DFT results

## ruthenium (No. 194), unsupported (11-20) film with a thickness of 1.76 nm, made, 13 ML, T = 300 K, I ∥ [0001]
PBEsol on rescaled r2SCAN geometries results
remark: not checked against measurements; functionals differ widely on its moments
ballistic conductance per unit width G/W: 25.9 G₀/nm
ballistic conductance normalised to cross-sectional area: 1.15 ×10¹⁵ S/m²
specific ballistic conductance (G/A) divided by its bulk value: 0.678
bulk-normalized conductivity (CRTA, same τ as bulk): 0.387

## wurtzite AlN (P63mc), B on Al's site, charge +1, spin 1/2, about Cs symmetry, nucleus: B with 3 N at 1.53 Å, part of the defect, 2.7 Å from the atom with the most spin
HSE06 results
remark: in a test radical the isotropic part was over 25% off the all-electron value
a$_{iso}$(¹¹B): -0.32 MHz
¹¹B anisotropic hyperfine constant b (A∥ = a + 2b): 0.76 MHz

## GaAs (F-43m) with Ge on 6.25% of the As sites (1.4×10²¹ cm⁻³), periodic array of neutral dopants, at the undoped r2SCAN lattice, no spin-orbit coupling
r²SCAN results
remark: not checked against measurements
hole–dopant scattering potential (rms matrix element × cell volume) for states 0.78 Å⁻¹ apart and 0.29 eV from the band edge: 100 eV Å³

## V_O with added F near the a-HfO$_2$/a-InGaZn$_4$O$_7$ interface, d$_{int}$ = 0.2 Å (in a-HfO$_2$, from interface #1)
HISS results
remark: one site in one model; includes a wider rearrangement of the stack; not checked against measurements
energy required to remove the F atom to a free neutral atom at fixed defect charge +1: 6.35 eV

## silicon, Mg substitutional, charge +1, spin 3/2, about Td symmetry, nucleus: Si with 4 Si at 2.33 to 2.36 Å, 3.9 Å from the atom with the most spin, mean of 12 alike
HSE06 results
remark: the isotropic part lacks core polarization
eigenvalue of A(²⁹Si) closest to zero: -0.84 MHz
intermediate-magnitude principal value of the ²⁹Si hyperfine tensor: 2.60 MHz
largest-magnitude principal value of the ²⁹Si hyperfine tensor: 2.78 MHz

## tetragonal ZrO$_2$ (P42/nmc) whose cation sites are 6.25% La and 3.12% Si and whose O sites are 1.56% vacant for charge compensation, fully relaxed Zr$_{29}$La$_2$SiO$_{63}$ supercell, one special quasi-random structure
HSE06 results
remark: not checked against measurements
calculated band gap E$_g$ (counting any defect levels): 5.64 eV

## monoclinic hafnium oxide, Co interstitial, charge +3, spin 1, about Ci symmetry, nucleus: Co with 4 O at 1.82 to 1.84 Å and 2 Hf at 2.59 Å, part of the defect and with the most spin
DD-PBE0 on HSE06 geometries results
∫(ρ↑ − ρ↓) dV over the atom's Voronoi cell: 1.866 electrons

## hydroxyl-terminated wurtzite ZnO(0001) with bridging OH at a surface density of 5.6 nm⁻², surface O atom (bonded to H and 2 Zn; accepting an H bond from O; 0.3 Å above the adsorbate-free surface's top heavy atom) beside reacted HBr (split into Br (on Zn) and H (on O)), at a coverage of 0.92/nm²
HSE06 ΔSCF on r2SCAN+rVV10 geometries results
remark: its lab check passed, but had no case like this; the slab has an unscreened polarization field; the slab's own field lowers the top's lines by roughly 0.2 eV against the substrate's; other products may be lower
E$_B$(O 1s) (adsorbate-free surface E$_{vac}$ = 0, calibrated to one experimental line): 534.67 eV
XPS chemical shift of O 1s from the substrate component: 1.56 eV

## Ni(CH$_2$CHCH$_2$)* → Ni(CH$_2$CHCH)* + H* on Al/Ni-terminated NiAl(110)
rev-vdW-DF2 results
stretched C-H bond length in the TS geometry (bond breaking): 1.62 Å
ν$_{imag}$ of the transition state (magnitude, slab frozen): 939 cm^-1
net QTAIM charge on the adsorbate in the transition state: -1.03 e
ΔE$_{ZPE}$‡ for the forward reaction: -0.18 eV

## a-Al$_2$O$_3$ (7.2 F/nm²), surface Al atom (bonded to F and 4 O, and to N of the adsorbate; 1.7 Å below the adsorbate-free surface's top heavy atom) beside intact adsorbed NH3, at a coverage of 0.90/nm²
r2SCAN ΔSCF on r2SCAN+rVV10 geometries results
remark: its lab check passed, but had no case like this; one small patch, and a learned potential made the glass; the surface is metastable, as it has a lower form; its calibration, in a metal, may not carry over; a bond of the surface opens
E$_B$(Al 2p3/2) (adsorbate-free surface E$_{vac}$ = 0, calibrated to one experimental line): 81.73 eV

## F_i in amorphous InGaZnO$_4$, -1 charge state, F as fluoride coordinated to Ga (1.99 Å) and Zn (2.32 Å)
r²SCAN results
remark: a learned potential made the glass
highest harmonic vibrational frequency of the defect atoms (host fixed): 343 cm^-1
Bader charge q$_{Bader}$ of that F: -0.82 e

## atomic Br adsorbed on Si-terminated ZrSi2(021) (axes c < a < b)
detailed balance with unit sticking on optB88-vdW//rev-vdW-DF2 results
remark: the same calculation in rev-vdW-DF2 missed its lab check on binding energies
base-10 logarithm of the desorption rate constant in s⁻¹ at 200 °C: -22.1
base-10 logarithm of the desorption rate constant in s⁻¹ at 300 °C: -15.8
base-10 logarithm of the desorption rate constant in s⁻¹ at 400 °C: -11.3

## a-SiO$_2$ with 4.1 OH/nm², reaction O-H* + O-Hf(OMe)3* → (O)2Hf(OMe)2* + MeOH (later ligand exchange; following O-H* + Hf(OMe)4 → O-Hf(OMe)3* + MeOH; the grafted Hf is bonded to one O and two OH of the surface), A = 1.45 nm² per surface cell
ωB97M-V//r2SCAN+rVV10 results
remark: r2SCAN+rVV10 missed its lab check on barriers; one patch of a glass that a learned potential made
energy barrier: 0.23 eV
energy barrier of the reverse surface reaction, from adsorbed products: 0.45 eV
overall activation energy, largest rise from any state to a later one, with desorption included: 0.73 eV

## bond scission in a free Ir(OAc)$_2$ molecule to form Ir(OAc) and OAc
r2SCAN-D4//ωB97X-D3(BJ) results
remark: not checked against measurements; a ground state's spin is unsure
bond dissociation energy (BDE) at 0 K: 4.93 eV

## rhodium (No. 225), unsupported (110) film with a thickness of 1.21 nm, made, 9-atomic-layer slab, ordered O adsorption on the top side at a coverage of 9.8 × 10¹⁴ atoms/cm²
RPBE on rescaled r2SCAN geometries results
remark: not checked against measurements
[E(slab + n O) − E(slab) − (n/2) E(O$_2$)]/n without ZPE: -1.38 eV

## a-In$_2$O$_3$, In atom (bonded to 5 O; to 6 O without the defect; 2.40 Å from the defect) at an O vacancy holding two H (charge +2; as one H on metal and a hydroxyl; the missing O was bonded to 4 In; nearest metals In at 2.0 Å, In at 2.3 Å, In at 2.4 Å, In at 3.0 Å and In at 3.7 Å)
LAK on r2SCAN geometries results
remark: such values missed their lab check, which had only other elements; a learned potential made the glass
QCC C_Q for In-115: 187 MHz

## vacuum-separated ZrO$_2$ (101) slab containing 4 cation planes and constructed from the non-centrosymmetric orthorhombic structure (space group Pca2_1), c as polar axis, F⁻ bound to the positive polar surface and F on O sites of the negative one, areal density 1 per 37 Å² each
r2SCAN+rVV10 results
remark: not checked against measurements
mean bond length of F bound to 1 cation (at the polarization's positive face): 1.94 Å
mean Bader charge of F bound to 1 cation (at the polarization's positive face): -0.73 e
mean d(M–O_2c) at the P⁺ surface: 2.01 Å
average Bader charge of O_2c on the P+ surface: -1.27 e
mean d(M–O_3c) at the P⁺ surface: 2.13 Å
average Bader charge of O_3c on the P+ surface: -1.32 e

## clean RuAl(110) surface, Ga atom (in CH3Ga; bonded to C, and to 2 Ru of the surface) of reacted GaMe3 (split into CH3Ga (on Ru), CH3 (on Ru) and CH3 (on Al and Ru)), at a coverage of 1.00/nm²
RPBE ΔSCF on r2SCAN+rVV10 geometries results
remark: its lab check passed, but had no case like this; its calibration, in a metal, may not carry over; other products may be lower
Ga 2p3/2 core-level binding energy (CLBE, Fermi-level reference, aligned to one measured peak): 1116.16 eV

## dissociation of Ta(CH$_3$CH(CH$_2$)CH$_3$)Cl$_4$* into Ta(CH$_3$C(CH$_2$)CH$_3$)Cl$_4$* and H* on Al-terminated Al$_3$Ta(110)
RPBE//rev-vdW-DF2 results
remark: this method puts whole depositions too far uphill
ΔE$_r$ (each adsorbed species calculated separately): 0.61 eV

## aqueous [GeF(OH)4]⁻, trigonal bipyramidal, singlet
B3LYP-D4/C-PCM with no outer waters results
germanium–fluorine bond length: 1.864 Å
min. bond length (Ge-OH): 1.814 Å
longest Ge–OH bond length: 1.887 Å

## tantalum nitride (No. 187), isolated [0001] nanowire with a diameter of 0.62 nm, made, wire stoichiometry Ta$_4$N$_4$, 8 atoms in the 1D unit cell, temperature 300 K, axial current flow
RPBE on rescaled r2SCAN geometries results
remark: not checked against measurements; partly reconstructed from the ideal cut
ballistic conductance for a Fermi level shift of -0.2 eV: 2.03 G₀
ballistic conductance for a Fermi level shift of -0.1 eV: 2.28 G₀
ballistic conductance for a Fermi level shift of +0.1 eV: 2.06 G₀
ballistic conductance for a Fermi level shift of +0.2 eV: 3.29 G₀

## Cu$_2$O(100) with 5.6×10¹⁴ cm⁻² bridging OH (copper native oxide model), reaction C6H6N* + H2O → aniline + OH* at a full inhibitor layer of aniline (bound by aniline + OH* → C6H6N* + H2O; 4.2 per nm²), 1.43 nm² slab cell, gas phase at 10 Pa
transition-state theory on optB88-vdW//r2SCAN+rVV10 results
remark: r2SCAN+rVV10 missed its lab check on layers' densities and losses; a higher saddle may lie on the way; an unconfirmed saddle; the top comes before the co-reactant splits; with estimated vibrations
Arrhenius activation energy of the reaction from the adsorbed state at 250 °C: 1.33 eV
log10 of the surface reaction rate constant relative to the adsorbed state, k in s⁻¹, T = 250 °C: 1.9
base-10 logarithm of the reactive sticking coefficient, 250 °C: -11.0

## the gas-phase reaction SnH3(OMe) → SnH4 + HCHO
transition-state theory on ωB97M(2)//PBE0-D3(BJ) results
remark: not checked against measurements
log10 k∞ (s⁻¹) at 200 °C: -13.1
log10 k∞ (s⁻¹) at 300 °C: -8.6
log10 k∞ (s⁻¹) at 400 °C: -5.4

## β-silicon nitride (No. 176), B atom occupying a Si lattice site, charge 0, spin 1/2, about Cs symmetry, nucleus: N with 1 B at 1.58 Å and 2 Si at 1.73 Å, 2.64 Å from the atom with the most spin, mean of 2 alike
DD-PBE0 on HSE06 geometries results
isotropic part of the nitrogen-14 hyperfine tensor: 2.19 MHz
b(¹⁴N) in A∥ = a + 2b: 1.28 MHz
quadrupolar coupling constant C$_Q$ for nitrogen-14: -2.60 MHz
∫(ρ↑ − ρ↓) dV over the atom's Voronoi cell: 0.019 electrons

## titanium disilicide (No. 70), diffusion of interstitial Mn, lattice constants ordered as a < b < c
r²SCAN results
remark: not checked against measurements
activation energy for migration in three dimensions: 0.60 eV
dissolution energy of Mn at the rate-limiting saddle point (reference: bulk manganese): 2.99 eV

## otherwise H-passivated 4H-SiC(000-1) surface with bilayer-high steps, reaction C2H4(g) → C2H4* (addition to dangling bonds; one C atom bonds to each site) at an atom of a step's edge and a top atom bonded to it (bare Si and bare C), A = 2.62 nm² per surface cell
transition-state theory on rev-vdW-DF2//r2SCAN+rVV10 results
remark: r2SCAN+rVV10 missed its lab check on barriers
log10 of the reaction rate per free site in s⁻¹ from the gas at 1 Torr and 1100 °C: 2.4
log10 of the reaction rate per free site in s⁻¹ from the gas at 1 Torr and 1350 °C: 2.5
log10 of the reaction rate per free site in s⁻¹ from the gas at 1 Torr and 1600 °C: 2.5

## Cl atom at the Cu/Ta$_2$N coincidence interface with Cu(111) parallel to Ta-terminated trigonal Ta$_2$N(0001), substituting on the most compressed Cu site, one solute atom per 0.72 nm², matched at 13:9 surface cells, rotated by 13.9°, Ta$_2$N strained by -1.2% and -1.2%
r²SCAN results
remark: not checked against measurements; an idealized interface, with no sites tried inside the Ta2N
energy change on moving the solute from a substitutional site in bulk Cu to the segregation site: -0.29 eV

## CHCCHCC_ads on molybdenum (110)
r2SCAN+rVV10//rev-vdW-DF2 results
remark: the same calculation in rev-vdW-DF2 missed its lab check
ΔE$_f$ [CH$_4$(g)/H$_2$(g) reference]: 4.64 eV

## F dopant at the O site of amorphous Ga-Zn-O with cation ratio Ga:Zn = 1:2, in place of an O atom that was bonded to four Zn atoms at 1.90, 1.92, 1.95 and 2.04 Å
DD-PBE0 results
remark: a learned potential made the glass; not checked against measurements; one site in one model
energy change on filling the oxygen vacancy from ½F$_2$ (charge 0 before and +1 after, Fermi level at the conduction band edge, negative if favourable): -3.48 eV
energy change on filling the oxygen vacancy from ½F$_2$ (charge +2 before and +1 after, Fermi level at the conduction band edge, negative if favourable): -5.22 eV

## BF3 adsorbed on bare Si0.5Ge0.5(100), with buckled dimers (p(2×2)), coverage 0.82 per nm², reacted: split into BF2 (on Ge) and F (on Si), 1 B-F bond opened
r2SCAN+rVV10 results
remark: this method missed its lab check; one random arrangement of the alloy; other products may be lower
E$_{ads}$ for reactive adsorption from the gas phase (negative if exothermic): -1.26 eV

## N on O's site with added H near the interface of amorphous Al2O3 on bixbyite In2O3(001), 2.5 Å into the bixbyite In2O3 from interface 1
HISS results
remark: one site in one model; the passivant doesn't stay bonded at the defect; not checked against measurements
energy required to remove the H atom to a free neutral atom at fixed defect charge +3: 3.00 eV
energy required to remove the H atom to a free neutral atom at fixed defect charge +2: 2.95 eV
energy released on capturing an isolated hydrogen atom from vacuum (E$_F$ − E$_V$ = 0 in bixbyite In$_2$O$_3$): 4.82 eV

## O-adsorbed CuAl$_2$(001) (θ phase, Al-terminated, one adatom per supercell), cell cross-section parallel to the surface: 144 Å²
r²SCAN results
mean Al-O bond length between added atoms and substrate: 1.86 Å